{"compound": "gas-phase dissociative electron attachment e⁻ + Sn(OH)(OiPr) → Sn(OH)⁻ + OiPr", "method": "B2GP-PLYP-D3(BJ)//ωB97X-D3(BJ)", "remark": "not checked against measurements", "thermodynamic threshold energy at 0 K [eV]": 2.89}
{"compound": "gas-phase dissociative electron attachment e⁻ + TiCp(NH2) → TiCp + NH2⁻", "method": "r2SCAN-D4//ωB97X-D3(BJ)", "remark": "not checked against measurements; a ground state's spin is unsure", "thermodynamic threshold energy at 0 K [eV]": 3.63}